First-principles data

C12H16Cl2N4Ni [P21/c]
functional: r2SCAN+rVV10 shifted to the HSE06 gap
refractive index at 589 nm in a direction 15° from the a axis: 1.69
refractive index n along [010] at λ = 589 nm: 1.78
index of refraction at 589 nm for light polarized 39° from the c-axis: 1.87

LaI2Cl [Cmcm]
functional: r2SCAN+rVV10 shifted to the HSE06 gap
refractive index na at 589 nm: 2.20
refractive index n along [010] at λ = 589 nm: 2.10
c-axis refractive index at 589 nm: 2.28

CrCmO4 [I4122]
functional: r2SCAN+U shifted to the HSE06 gap
refractive index at 589 nm (E ⊥ c): 2.84
c-axis refractive index at 589 nm: 3.01

LiBC2O4F2·2H2O [P21/c]
functional: r2SCAN+rVV10 shifted to the HSE06 gap
refractive index at 589 nm approximately along c*: 1.44
refractive index n along [010] at λ = 589 nm: 1.45
refractive index at 589 nm in a direction 9° from the a axis: 1.62